Simulation summary

P-doped wurtzite AlN (2.08% anion substitution), stress-free Al48PN47 supercell, lowest-barrier unconstrained polarization reversal pathway found in 48 f.u. / r2SCAN+rVV10 / cell volume per cation at the saddle point 21.46 Å^3 / c/a ratio at the saddle point 1.616 / calculated Eg (at the transition state) 3.76 eV
oxygen interstitial near the heterointerface of an amorphous Hf0.5Zr0.5O2 film on amorphous SiO2, 4.0 Å inside amorphous Hf0.5Zr0.5O2 from interface 1, 3×Hf + 1×O bonding in charge state +2, 1×Hf + 1×Si in charge state -2 / HSE (remark: one site in one model; a metastable level; includes a wider rearrangement of the stack; the defect moves or rebonds away from this site; not converged with the cell's size; its depth differs with its charge; this method missed its lab check) / 0/-1 trap level above the valence band edge of amorphous Hf0.5Zr0.5O2 2.02 eV / thermodynamic transition level (0/-1), energy below the conduction band minimum of amorphous Hf0.5Zr0.5O2 3.29 eV / 0/-1 trap level above the valence band edge of amorphous SiO2 2.78 eV / thermodynamic transition level (0/-1), energy below the conduction band minimum of amorphous SiO2 4.69 eV